compound & symmetry & case & expt. & theory & remark & result \\
\hline
cubic perovskite BiFeO$_{3}$ & - & - & BiFeO3 (perovskite): saturation moment per atom 0.01 μB (in a saturating field, 5 K, weak ferromagnetism of canted antiferromagnet, epitaxial film, SQUID magnetometry) & PBEsol+SOC & not the ground state & net magnetic moment μ 0.00 μB/atom \\
SnAg$_{2}$BaSe$_{3}$Te & No. 1 & (001) plane strained biaxially by -3% & - & MS-B86bl & - & atomic volume 30.2 Å³ per atom \\
Ag8Pb & I4/mmm & - & - & BLYP & - & mean density of states in a window of roughly ±0.2 eV centred on E$_{F}$ 0.224 states/eV per atom \\
Cu4LiAl & C2/m & - & - & DFT-HSE06 & - & atomic volume 12.5 Å³ per atom \\
orthorhombic CuGeO$_{3}$ & - & [001]–[100] shear strain: +1.5% & - & HSE06+D3(BJ) & - & net magnetic moment μ 0.20 μB/atom \\
NbTaSi$_{3}$C$_{5}$ & No. 156 & -1% [1$\bar{1}$00] uniaxial strain & - & BEEF-vdW & - & mean density of states in a window of roughly ±0.2 eV centred on E$_{F}$ 0.367 states/eV per atom; strain energy 1.358 meV/atom; uniaxial stress (tension positive) -3.459 GPa \\
FeUAs$_{2}$ & No. 129 & - & - & PET-OMat-S (machine-learned potential) & - & atomic volume 17.5 Å³ per atom \\
9R-RuBaO$_{3}$ & No. 166 & - & a = 5.75, c = 21.6 Å (9R, ceramic) & DFT-r2SCAN & - & a 5.754 Å; c lattice constant 21.58 Å; mass density 6.919 g/cc; average nearest-neighbor distance 2.169 Å; shortest Ru nearest-neighbour distance 1.975 Å; d$_{max}$ from Ru to its first coordination shell 2.007 Å \\
BiNiPd$_{6}$ & No. 123 & +2% [001] uniaxial strain & - & WC & - & mean density of states in a window of roughly ±0.2 eV centred on E$_{F}$ 1.424 states/eV per atom; degree of spin polarisation around E$_{F}$ -45.87 %; maximum local spin moment 0.806 Bohr magnetons \\
Ga$_{2}$CuIr$_{2}$CrTi$_{2}$ & No. 115 & P$\bar{4}$m2 chemical order, 67% hetero-pairs & - & MACE-MPA-0 (machine-learned potential) & - & atomic volume 14.2 Å³ per atom \\
Sr$_{3}$AsClBr$_{2}$ & No. 123 & (001) plane strained biaxially by +1% & - & DFT-PBEsol & - & direction-averaged hole mass m$_{h}$ (harmonic mean) 0.354 m_e; strain energy 1.829 meV/atom; half-trace of the in-plane stress tensor (compression negative) 0.838 GPa \\
Pt$_{3}$VSe$_{5}$Te$_{3}$ & No. 156 & - & - & optB88-vdW & - & computed band gap 0.00 eV \\
InKF$_{3}$ & No. 148 & - & - & DFT-PBEsol & - & lowest zone-center optical phonon frequency (negative if imaginary) 60.47 cm-1 \\
Rb2KAg3Sb2 & R-3m & +2% biaxial strain in the (10-10) plane, other dimensions held & - & DFT-r2SCAN & - & average nearest-neighbor distance 3.134 Å; shortest Rb nearest-neighbour distance 3.682 Å; d$_{max}$ from Rb to its first coordination shell 4.170 Å \\
NiPt$_{2}$Zr$_{3}$Si$_{3}$ & No. 156 & with the lattice vectors of Ti$_{3}$Pt$_{2}$NiSi$_{3}$ & - & DFT-PBEsol & - & electron effective mass 1.11 m_e \\
YTeF & No. 194 & +3.6% [11$\bar{2}$0] uniaxial strain & - & DFT-HSE06 & - & atomic volume 24.8 Å³ per atom \\